Q: What does Boltzmann transport with scattering in proportion to the density of states (r2SCAN's bands fitted to HSE06's, with spin-orbit coupling) give for BiSb3Te6 in R3m, #160 (temperature: 900, bands: hse06, doping: 19)?
A: The Seebeck coefficient with 10¹⁹ electrons per cm³ at 900 K, with scattering in proportion to the density of states is -86 μV/K and the Seebeck coefficient with 10¹⁹ holes per cm³ at 900 K, with scattering in proportion to the density of states is -66 μV/K.

Task: estimate the Boltzmann transport with scattering in proportion to the density of states (r2SCAN's bands fitted to HSE06's, with spin-orbit coupling) result for MoBi6O12 in R-3, #148 (temperature: 900, bands: hse06, doping: 19).
Answer: Seebeck coefficient with 10¹⁹ electrons per cm³ at 900 K, with scattering in proportion to the density of states -429 μV/K and Seebeck coefficient with 10¹⁹ holes per cm³ at 900 K, with scattering in proportion to the density of states 439 μV/K

Q: What does scattering in proportion to the density of states in r2SCAN with spin-orbit coupling give for SrBiO3 in R3 (temperature: 900, doping: 19)?
A: The Seebeck coefficient with 10¹⁹ electrons per cm³ at 900 K, with scattering in proportion to the density of states is -569 μV/K and the Seebeck coefficient with 10¹⁹ holes per cm³ at 900 K, with scattering in proportion to the density of states is 758 μV/K.

Task: estimate the Boltzmann transport with scattering in proportion to the density of states (r2SCAN's bands fitted to HSE06's, with spin-orbit coupling) result for BeMgSi2P4 in I-4, #82 (temperature: 900, bands: hse06, doping: 19).
Answer: Seebeck coefficient with 10¹⁹ electrons per cm³ at 900 K, with scattering in proportion to the density of states -270 μV/K and Seebeck coefficient with 10¹⁹ holes per cm³ at 900 K, with scattering in proportion to the density of states 478 μV/K

Q: What does scattering in proportion to the density of states in r2SCAN give for Bi3W2SbO12 in P1 (temperature: 900, doping: 19)?
A: The Seebeck coefficient with 10¹⁹ electrons per cm³ at 900 K, with scattering in proportion to the density of states is -523 μV/K and the Seebeck coefficient with 10¹⁹ holes per cm³ at 900 K, with scattering in proportion to the density of states is 522 μV/K.

Task: estimate the Boltzmann transport with scattering in proportion to the density of states (r2SCAN's bands fitted to HSE06's, with spin-orbit coupling) result for In4(P2S6)3 in P21/c (temperature: 900, bands: hse06, doping: 19).
Answer: Seebeck coefficient with 10¹⁹ electrons per cm³ at 900 K, with scattering in proportion to the density of states -289 μV/K and Seebeck coefficient with 10¹⁹ holes per cm³ at 900 K, with scattering in proportion to the density of states 456 μV/K

Q: What does Boltzmann transport with scattering in proportion to the density of states (r2SCAN's bands fitted to HSE06's, with spin-orbit coupling) give for Bi3InSe6 in R3m (temperature: 900, bands: hse06, doping: 19)?
A: The Seebeck coefficient with 10¹⁹ electrons per cm³ at 900 K, with scattering in proportion to the density of states is -167 μV/K and the Seebeck coefficient with 10¹⁹ holes per cm³ at 900 K, with scattering in proportion to the density of states is -55 μV/K.

Task: estimate the Boltzmann transport with scattering in proportion to the density of states (r2SCAN's bands fitted to HSE06's, with spin-orbit coupling) result for ZnCd2Te3 in Cc, #9 (temperature: 900, bands: hse06, doping: 19).
Answer: Seebeck coefficient with 10¹⁹ electrons per cm³ at 900 K, with scattering in proportion to the density of states -114 μV/K and Seebeck coefficient with 10¹⁹ holes per cm³ at 900 K, with scattering in proportion to the density of states 355 μV/K

Task: estimate the Boltzmann transport with scattering in proportion to the density of states (r2SCAN's bands fitted to HSE06's, with spin-orbit coupling) result for Ba3W2O9 in R-3c (temperature: 900, bands: hse06, doping: 19).
Answer: Seebeck coefficient with 10¹⁹ electrons per cm³ at 900 K, with scattering in proportion to the density of states -592 μV/K and Seebeck coefficient with 10¹⁹ holes per cm³ at 900 K, with scattering in proportion to the density of states 549 μV/K